First-principles data

With DFT (PBEsol), we obtain for CoNi3GeSi3 [R3] an a-axis lattice constant of 6.338 angstrom, a length of lattice vector c of 7.781 angstrom, a density of 7.211 g/cc, a mean nearest-neighbour distance of 2.348 angstrom and an average distance between Ni and its 13 nearest neighbours of 2.568 angstrom.
With r2SCAN meta-GGA, we obtain for Ca9Ag18CdGa17 [I4mm] an electronic density of states near the Fermi level (within about 0.4 eV) of 0.465 states/eV per atom.
Calculations on Ni on the Li site (site 1 of 3) in β-Li3TaO4 [C2/c, #15] (1 of 12 replaced) with vdW-DF yield a theoretical occupied-unoccupied gap of 0.355 eV.
With HSE06 hybrid DFT, we obtain for Fe on the Ru site in RuSn2 [I4/mcm, #140] (25% Fe doping) an electronic density of states near the Fermi level (within about 0.4 eV) of 0.301 states/eV per atom, a degree of spin polarisation around E_F of -12.06 %, a total spin magnetic moment of the cell of 2.98 μ_B and a largest local spin magnetic moment μ_spin of 3.042 μ_B.
Calculations on the neutral Ni vacancy (site 1 of 4) in Fe4PdNi7 [P-1, #2] (supercell size: 24 atoms) with HSE03 yield an electronic density of states near the Fermi level (within about 0.4 eV) of 0.397 states/eV per atom, a degree of spin polarisation around E_F of -43.98 %, a total spin magnetic moment of the cell of 36.37 μ_B and a largest local spin magnetic moment μ_spin of 3.398 μ_B.
Calculations on YTi2Co3 [P4/mmm, #123] with DFT (PBEsol) (remark: without LO-TO splitting) yield a highest Γ-point phonon frequency of 304 cm^-1.
With rev-vdW-DF2, we obtain for ordered NiS0.5Se1.5 [C2/m, #12] an electronic density of states near the Fermi level (within about 0.4 eV) of 0.495 states/eV per atom.
With HSE06+D3(BJ), we obtain for a two-dimensional crystal of Hf2TaSe6 [R-3, #148] (2 layers thick) an electronic density of states near the Fermi level (within about 0.2 eV) of 0.344 states/eV per atom.